Simulation summary

Crystal & Symmetry & System & Functional & Remark & Surface energy σ [J/m^2] \\
\hline
HgLi2Se4Si & Pmn21 & (110) facet & r²SCAN+rVV10 & - & 0.32 \\
EuGeBr & P-3m1 & (0001) surface & r²SCAN+rVV10 & - & 0.10 \\
Ca2GeN2 & P42/mbc & (001) surface & DFT (r2SCAN) & - & 0.65 \\
Ce2Cu2Zn & C2/m & (001) facet & DFT (r2SCAN) & - & 1.02 \\
Te3Ti & P21/m & (10-3) facet & rev-vdW-DF2 & perhaps lowered by a distortion & 0.29 \\
Bi3Ca5O & P63/mcm & (11-22) facet & DFT (r2SCAN) & - & 0.47 \\
Nb4O13Tl4 & F-43m & (110) facet & DFT (r2SCAN) & - & 0.71 \\
Cu3LiO6Ru2 & C2/m & (010) facet & DFT (r2SCAN) & - & 1.02 \\